Simulation summary

ordered Cd<sub>0.5</sub>Zn<sub>0.5</sub>Te(110) surface in Pmc2<sub>1</sub>, 7.7 Å thick film; PET-OMAD-S (machine-learned potential); surface energy 0.24 J/m2
CrCo<sub>2</sub>Ge(110) surface in Fm-3m, 8.0 Å thick film; r²SCAN (remark: doubtful: it includes the strain energy of another functional's geometry); surface energy 2.32 J/m2
HgZn<sub>4</sub>S<sub>3</sub>Se<sub>2</sub>(100) surface in Imm2, 7.9 Å thick film; MS0 (remark: doubtful: it includes the strain energy of another functional's geometry); surface energy 0.36 J/m2
RuIn<sub>3</sub>(100) surface in P4<sub>2</sub>/mnm, 17.5 Å thick film; MACE-MPA-0+D3(BJ) (machine-learned potential); surface energy 1.56 J/m2
MoPtNi2 in I4/mmm, (100) surface, 9.3 Å film; r²SCAN; surface energy 2.61 J/m2
MgIn<sub>6</sub>Sn<sub>2</sub>(11-20) surface in P-3m1, 5.2 Å thick film; PBEsol; surface energy 0.45 J/m2
Ta<sub>2</sub>CN(11-20) surface in P-6m2, 7.4 Å thick film; r²SCAN; surface energy 2.93 J/m2
Ba<sub>2</sub>P(001) surface in Fd-3m, 6.6 Å thick film; r²SCAN+SOC; surface energy 0.32 J/m2